Simulation summary

1. PbCdTe₂ (lead cadmium telluride) (R3̄m), (101̄1) slab: r²SCAN+rVV10 γ_surf 0.46 J/m^2
2. Ag18BiIn8Al9O36 (P-3m1): r²SCANh magnetic moment 0.00 μ_B/atom
3. Y₆Fe₂In intermetallic (Immm): r²SCAN (remark: the magnetic order is undecided) magnetic moment 0.23 μ_B/atom
4. ordered Mg₀.₄Cd₀.₆Se (Cmc2₁), neutral V_Se center, Se-rich conditions: r²SCAN+rVV10 formation enthalpy 2.96 eV
5. LaVO₄ (lanthanum vanadium oxide) (P2₁/c), (001) slab: r²SCAN γ_surf 0.57 J/m^2
6. HgGa₄As₄S (R3m): r²SCAN volume per atom 23.3 A^3/atom
7. PrInO₃ (praseodymium indium oxide) (Pnma), (001) slab: r²SCAN+rVV10 γ_surf 1.54 J/m^2
8. Lu₃AlO₆ (lutetium aluminum oxide) (Cmc2₁): HSE computed band-gap energy 5.79 eV